Computed values

quartz (SiO2) (P3_221, #154), Al-on-Si substitution paired with the Na interstitial, charge -1, spin 1/2, about C1 symmetry, nucleus: Na with 6 O at 2.19 to 2.43 Å, part of the defect, 2.7 Å from the atom with the most spin by HSE (remark: this charge is never the stable one; the isotropic part lacks core polarization) -> a_iso(²³Na) 8.53 MHz, axial component (A∥ − A_iso)/2 of the sodium-23 hyperfine tensor 0.46 MHz